Calculated properties

With r2SCAN meta-GGA, we obtain for slip along [100] on the (011) plane of cubic W (Pm-3n) (interlayer distance across the slip plane: 0.89 Å) (remark: not checked against measurements) an unstable stacking fault energy γ_usf with in-plane relaxation also allowed of 2599 mJ/m² and a position of the unstable stacking fault as a fraction of the slip vector (normal and lateral relaxation) of 0.38. Calculations on the reaction O-H* + SiMe3(NC4H8) → O-SiMe2(NC4H8)* + CH4 (first ligand exchange) on amorphous SiO2 surface with an OH density of 4.1 nm⁻² (1.45 nm² supercell) with transition-state theory on rev-vdW-DF2//r2SCAN+rVV10 (remark: r2SCAN+rVV10 missed its lab check on barriers; a barrierless path may exist; one patch of a glass that a learned potential made; the reference surface relaxed to a lower form) yield a log₁₀ of the first-order rate constant for reaction from the adsorbed state, in s⁻¹, at 100 °C of -6.8, a log₁₀ of the first-order rate constant for reaction from the adsorbed state, in s⁻¹, at 200 °C of -2.8, a log₁₀ of the first-order rate constant for reaction from the adsorbed state, in s⁻¹, at 300 °C of -0.1 and a log₁₀ of the first-order rate constant for reaction from the adsorbed state, in s⁻¹, at 400 °C of 1.7. With HSE06 on r2SCAN+rVV10 geometries, we obtain for La-substituted polar orthorhombic HfO2 with La on 12.5% of cation sites and 3.12% of the O sites vacant to compensate it (zero stress, single Hf28La4O62 SQS, lowest-energy unconstrained switching path found, 32 f.u. reversed) a computed bandgap energy (at the transition state) of 4.99 eV. With HSE06 (relaxed in HSE06), we obtain for oxygen vacancy in amorphous In–Ga–Zn–O (In:Ga:Zn = 3:1:2) (EF at the CBM, referenced to ½O2) (remark: a learned potential made the glass; not checked against measurements) a std. dev. over samples of E_f at the most stable site, charge +2 of 0.26 eV and a std. dev. over samples of E_f at the most stable site, charge 0 of 0.27 eV.